Calculations on a Ga atom (bonded to 4 O; 2.58 Å from the defect) at interstitial H (charge -1; as a hydroxyl; nearest metals Ga at 2.5 Å, Ga at 2.6 Å, Ga at 2.6 Å, In at 2.9 Å and In at 2.9 Å) in amorphous phase of In-Ga-Zn-O with 2:3:1 cation stoichiometry with LAK on r2SCAN geometries (remark: such values missed their lab check; a learned potential made the glass; it may ionize in a larger cell; metals trap two of the electrons, and in HSE06 such forms are almost never as stable as charge +1; the sign means little, as η is near 1) yield a ⁷¹Ga quadrupole coupling constant (C_Q) of 13.1 MHz. Calculations on a Ga atom (bonded to 4 O; 2.94 Å from the defect) at interstitial H (charge -1; as a hydroxyl; nearest metals In at 2.5 Å, In at 2.7 Å, Ga at 2.9 Å, In at 3.0 Å and Ga at 3.0 Å) in InGaZnO₄ in a low-density amorphous state at 5.53 g/cm³ with HSE06 on r2SCAN geometries (remark: such values missed their lab check; a learned potential made the glass; it may ionize in a larger cell; metals trap two of the electrons, and in HSE06 such forms are almost never as stable as charge +1) yield a ⁷¹Ga quadrupole coupling constant (C_Q) of -8.1 MHz. Calculations on a Ga atom (with a share of the trapped electrons; neighbours O at 1.96, 1.98, 2.01 and 2.16 Å; nearest metal Ga at 2.49 Å; 2.76 Å from the defect) at interstitial H (charge -1; as a hydroxyl; nearest metals Ga at 2.6 Å, Ga at 2.6 Å, Ga at 2.8 Å, Ga at 2.8 Å and Ga at 2.9 Å) in non-crystalline Ga₂O₃ with LAK on r2SCAN geometries (remark: such values missed their lab check; a learned potential made the glass; metals trap two of the electrons, and in HSE06 such forms are almost never as stable as charge +1) yield a ⁷¹Ga quadrupole coupling constant (C_Q) of -13.2 MHz and a η_Q of 0.40. With LAK on r2SCAN geometries, we obtain for a Ga atom (neighbours O at 1.85, 1.89, 1.89 and 2.02 Å; H at 1.76 Å; nearest metal In at 2.91 Å; 1.76 Å from the defect) at interstitial H (charge -1; as H on metal; nearest metals Ga at 1.8 Å, In at 2.0 Å, In at 2.7 Å, In at 3.1 Å and In at 3.4 Å) in amorphous In-Ga mixed oxide with a molar In-to-Ga ratio of 1:1 (remark: such values missed their lab check; a learned potential made the glass; usually not the lowest form at this charge; includes a lasting rearrangement of the glass) a ⁷¹Ga quadrupole coupling constant (C_Q) of -18.9 MHz and a η_Q of 0.33. Calculations on a Ga atom (bonded to 4 O; 3.82 Å from the defect) at interstitial H (charge +1; as a hydroxyl; nearest metals Ga at 2.4 Å, In at 2.7 Å, In at 2.8 Å, Ga at 2.9 Å and Zn at 3.0 Å) in amorphous phase of In-Ga-Zn-O with 2:1:1 cation stoichiometry with LAK on r2SCAN geometries (remark: such values missed their lab check; a learned potential made the glass) yield a ⁷¹Ga quadrupole coupling constant (C_Q) of 8.2 MHz. With DFT-r2SCAN, we obtain for a Ga atom (bonded to 4 O; 2.81 Å from the defect) at interstitial H (charge +1; as a hydroxyl; nearest metals Zn at 2.4 Å, Zn at 2.5 Å, Zn at 2.5 Å, Zn at 2.6 Å and Ga at 2.8 Å) in amorphous phase of In-Ga-Zn-O with 1:3:6 cation stoichiometry (remark: such values missed their lab check; a learned potential made the glass) a ⁷¹Ga quadrupole coupling constant (C_Q) of 20.2 MHz and a η_Q of 0.52. Calculations on a Ga atom (bonded to 4 O at 1.82 to 1.85 Å) (the higher in coupling of 2 such) in amorphous In-Ga mixed oxide with a molar In-to-Ga ratio of 1:5 (defect-free, quenched sample 2) with HSE06 on r2SCAN geometries (remark: such values missed their lab check; a learned potential made the glass) yield a ⁷¹Ga quadrupole coupling constant (C_Q) of -9.7 MHz. With LAK on r2SCAN geometries, we obtain for a Ga atom (bonded to 4 O; 3.82 Å from the defect) at an O vacancy (charge 0; the missing O was bonded to 2 In and 1 Ga; nearest metals Ga at 1.6 Å, In at 2.2 Å, In at 2.6 Å, Ga at 3.0 Å and In at 3.6 Å) in amorphous In-Ga mixed oxide with a molar In-to-Ga ratio of 3:1 (remark: such values missed their lab check; a learned potential made the glass; the sign means little, as η is near 1) a ⁷¹Ga quadrupole coupling constant (C_Q) of -10.9 MHz.